Calculated properties

Task: estimate the ωB97X-D3(BJ) result for the protolytic elimination of HBr from WBr₄I + HI to form WBr₃I₂ in the gas phase.
Answer: W-Br distance (reacting bond in the first reactant) 2.37 Å, W-Br Mayer bond order (reacting bond in the first reactant) 1.21, Hirshfeld charge on the W in the first reactant 0.35 e, H-I distance (reacting bond in the second reactant) 1.61 Å and H-I Mayer bond order (reacting bond in the second reactant) 0.99

Task: estimate the ωB97X-D3(BJ) result for the pre-reaction complex of the gas-phase insertion WBr₅ + SiF₂ → W(SiBrF₂)Br₄ (doublet).
Answer: W-Br distance (bond that the reaction breaks) 2.58 Å, W-Br Mayer bond order (bond that the reaction breaks) 0.69, W-Si distance (bond that the reaction forms) 3.35 Å, W-Si Mayer bond order (bond that the reaction forms) 0.03, Si-Br distance (bond that the reaction forms) 2.65 Å and Si-Br Mayer bond order (bond that the reaction forms) 0.49

Task: estimate the ωB97X-D3(BJ) result for the protolytic elimination of HBr from WBr₅ + N₂H₄ to form W(NH₂NH)Br₄ in the gas phase.
Answer: W-Br distance (reacting bond in the first reactant) 2.39 Å, W-Br Mayer bond order (reacting bond in the first reactant) 1.20, Hirshfeld charge on the W in the first reactant 0.39 e, H-N distance (reacting bond in the second reactant) 1.02 Å and H-N Mayer bond order (reacting bond in the second reactant) 0.99